Si(110) surface capped with one H per outermost atom and then modified by adding HF at an areal density of 0.8 nm⁻², recoil ejection of H from the surface, H bonded to 1 surface Si atom and 1.14 Å lower than the highest atom, initial velocity along the outward normal, 1.25 nm² supercell, T = 0 K by RPBE on r²SCAN geometries (remark: the same calculation in r2SCAN missed its lab check on differences between elements' cohesive energies) -> rigid dissociation energy for loss of neutral H (no atoms relaxed) 3.51 eV
initially bare amorphous HfO2, then modified (O replaced by 2 Cl: 2.5 per nm²), recoil ejection of HfCl from the surface, kick along the outward normal to the group HfCl as a whole with ligands that it shared with its neighbours, which has 3 Hf-O, 3 Hf-Cl and 1 Cl-Hf bonds to the surface and whose Hf lies 3.63 Å below the highest atom, 1.19 nm² cell at 0 K by r2SCAN (remark: not checked against measurements; a learned potential made the glass) -> energy cost of removing a neutral HfCl group with both fragment and surface held rigid 19.34 eV
Cl-modified Ge(100) (1.6 Cl atoms/nm² added to the clean p(2×2) buckled-dimer surface), recoil ejection of Cl from the surface, momentum imparted along the outward normal to the topmost atom, Cl, held to the surface by 1 Cl-Ge bond, 1.28 nm² surface cell at 0 K by PBEsol on r²SCAN geometries (remark: the same calculation in r2SCAN missed its lab check on differences between elements' cohesive energies) -> rigid dissociation energy for loss of neutral Cl (no atoms relaxed) 3.86 eV
initially bare Al(111), then modified (added Cl: 1.2 per nm²), recoil ejection of Cl from the surface, kick along the outward normal to the Cl atom, which has 1 Cl-Al bond to the surface and is outermost, 0.83 nm² cell at 0 K by PBEsol on r²SCAN geometries (remark: the same calculation in r2SCAN missed its lab check on differences between elements' cohesive energies) -> rigid dissociation energy for loss of neutral Cl (no atoms relaxed) 3.74 eV
initially bare Cu(111), then modified (added H: 1.5 per nm²), recoil ejection of H from the surface, kick along the outward normal to the H atom, which has 3 H-Cu bonds to the surface and is outermost, 0.66 nm² cell at 0 K by r2SCAN (remark: this method missed its lab check on differences between elements' cohesive energies) -> rigid dissociation energy for loss of neutral H (no atoms relaxed) 2.65 eV
Si0.5Ge0.5(100), with OH on each dimer's Si and H on its Ge, on alternate sides of the row, recoil ejection of GeH from the surface, kick along the outward normal to the group GeH as a whole, which has 2 Ge-Ge and 1 Ge-Si bonds to the surface and whose Ge lies 2.09 Å below the highest atom, 1.22 nm² cell at 0 K by HSE06 on r²SCAN geometries (remark: not checked against measurements) -> energy cost of removing a neutral GeH group with both fragment and surface held rigid 6.04 eV
α-Al₂O₃(0001) slab with O exchanged for 2 Cl at a density of 5.1 per nm², starting from the clean surface, recoil ejection of AlCl2 from the surface, whole AlCl₂ group kicked along the outward surface normal, 2 Al–Cl bonds to the surface, group's Al atom 1.59 Å below the topmost atom, 1.37 nm² cell, 0 K by HSE06 on r²SCAN geometries (remark: not checked against measurements) -> energy cost of removing a neutral AlCl₂ group with both fragment and surface held rigid 5.39 eV